First-principles data

Ga1 Rh2 Zn1 (No. 51) by DFT (r2SCAN) -> modulus of the gallium nuclear quadrupole coupling e²Qq/h 5.51 MHz, highest ν_NQR(Ga) 2.81 MHz
CoCrS2 (P-4m2) by r2SCAN+rVV10 -> C11 93.6 GPa, C12 48.9 GPa, C13 16.6 GPa, C33 31.4 GPa, C44 13.4 GPa, C66 69.5 GPa
Al2 Hf1 Ir3 (No. 123) by DFT (r2SCAN) -> G-modulus 122 GPa, elastic modulus (E) 313 GPa, Poisson's coefficient ν 0.29, D_calc 15.3 g/cm3, bulk modulus 243 GPa, universal elastic anisotropy (AU) 0.16
As3 Bi1 Se2 Y6 (No. 12) by r2SCAN+rVV10 -> average interband ε₂ between 800 and 2500 nm 2.3
Ni1 P1 Pt1 (No. 31) by DFT (r2SCAN) -> formation energy per atom -0.4 eV atom⁻¹
Ag3 Cl4 Cs1 (No. 65) by r2SCAN+rVV10 -> volume per atom 28 Å3/atom
Al1 Ga1 In1 Sb3 (No. 44) by r2SCAN+rVV10 shifted to the HSE06 gap -> refractive index na at 589 nm 4.22, real part of the refractive index for E ∥ b at 589 nm 4.36, refractive index along the c axis at 589 nm 4.68
F6 Fr2 Tl1 V1 (No. 166) by r2SCAN+U -> absolute local spin moment on V including SOC 1.55 Bohr magnetons, total spin moment M_spin with spin–orbit coupling (SOC) 2.00 μB per formula unit
Na2Co2(C2O4)3·2H2O (No. 14) by r2SCAN+U+rVV10 -> me* (DOS) 9.6 m0, conduction-band effective DOS at 300 K 7.4e+20 cm⁻³, energy offset of the next same-spin conduction band 0.00 eV, hole effective mass mp* 30 m0, hole DOS effective mass 13 m0, effective density of states for holes at T = 300 K 1.2e+21 cm⁻³
Cu1 Li3 Np2 Se6 (No. 12) by r2SCAN shifted to the HSE06 gap -> long-wavelength refractive index 2.86, ion-clamped dielectric constant 8.17, refractive index at a wavelength of 589 nm 1.91, birefringence in the long-wavelength limit 0.380, refractive-index anisotropy at 589 nm 0.913, direct optical absorption onset E_onset at 1 μm⁻¹ 1.58 eV
Ru1 Zn2 (No. 141) by DFT (r2SCAN) -> volume per atom 14 Å3/atom
Fe4 P3 (No. 12) by DFT (r2SCAN) -> C44 102 GPa, C55 98.7 GPa, C66 120 GPa, C15 -17.1 GPa, C25 27.2 GPa, C35 22.3 GPa
As1 Bi2 Sc4 Se1 (No. 10) by DFT (r2SCAN) -> average interband ε₂ between 800 and 2500 nm 11
Ga1 La3 Sb1 (No. 11) by r2SCAN+rVV10 (remark: metallic, and in good metals electrons carry most of the heat) -> bulk-to-shear modulus ratio 1.64, longitudinal sound velocity 3.74 km s⁻¹, sound velocity vT (shear mode) 2.17 km s⁻¹, vm 2.41 km s⁻¹, characteristic Debye temperature Θ 226 K, minimal lattice thermal conductivity (k_min) 0.45 W/mK
Ag1 Na1 Rb1 Sb1 (No. 11) by r2SCAN+SOC -> spin-splitting energy ΔE (VB) 0.00 meV, valence-band linear Rashba/Dresselhaus spin-splitting coefficient 0.00 eV Å, spin splitting of the conduction band 0.00 meV, CB spin-splitting coefficient α 0.00 eV Å
CdMnGa4S8 (P-4) by DFT (r2SCAN) -> minimum Ga–S interatomic distance 2.28 Å, minimum Mn–S interatomic distance 2.44 Å, minimum Cd–S interatomic distance 2.53 Å
Bi1 Eu1 Fr1 (No. 129) by r2SCAN+rVV10 -> formation energy per atom -0.8 eV atom⁻¹
Sc5Ni4Cu (P4/mmm) by DFT (r2SCAN) -> absorption cross section per particle volume (C_abs/V) for a small sphere immersed in water, 400 to 700 nm 22 μm²/μm³, absorption cross section per particle volume (C_abs/V) for a small sphere immersed in water, 700 to 1350 nm 9.0 μm²/μm³
Au1 Pd1 Te4 (No. 12) by r2SCAN+rVV10 -> Te 5p orbital occupancy per atom 4.1, barycentre of the filled part of the Te 5p band referenced to the Fermi energy -3.51 eV
Al1 Mg4 Sr1 (No. 51) by DFT (r2SCAN) -> absorption cross section per particle volume (C_abs/V) for a small sphere immersed in water, 400 to 700 nm 11 μm²/μm³, absorption cross section per particle volume (C_abs/V) for a small sphere immersed in water, 700 to 1350 nm 2.8 μm²/μm³
Rb3MgCl5 (I4/mcm) by r2SCAN+rVV10 -> principal component of the electric field gradient at the magnesium site -0.47 ×10²¹ V/m², ηQ(Mg) 0.00, modulus of the magnesium nuclear quadrupole coupling e²Qq/h 2.24 MHz, highest ν_NQR(Mg) 0.672 MHz
Ga1 V12 Zn3 (No. 47) by DFT (r2SCAN) -> average Bader charge of V 0.37 e, average Bader charge of Zn -1.09 e, average Bader charge of Ga -1.20 e
F8 Ge1 Zn2 (No. 12) by DFT (r2SCAN) -> conduction-band effective mass at 15° from the a axis 0.45 m0, electron effective mass me* along the b direction 0.48 m0, electron effective mass at 15° from the normal to the ab plane 0.54 m0
MoNi2Pt5 (Pbam) by DFT (r2SCAN) -> density of states at the Fermi level 0.90 per eV per atom